Formula, Space group, Method, min. optical phonon freq. at Γ (imag. as negative) [1/cm]
Sb4S3Se3, Pm, PET-OMAD-S+D3(BJ) (machine-learned potential), 32.28